DFT results

With SCAN, we obtain for AuZnIn intermetallic (F-43m, no. 216) a volume of 20 Å³/atom.

Calculations on Nb2FeMn intermetallic (Fm-3m, no. 225) with HSEsol (remark: doubtful) yield a volume of 16 Å³/atom.

Calculations on zinc(II) oxide (P63mc, no. 186) with r²SCAN yield a volume of 12 Å³/atom.

Calculations on InPt2Si2 (indium platinum silicide) (C2/m, no. 12) with r²SCAN+rVV10 yield a volume of 17 Å³/atom.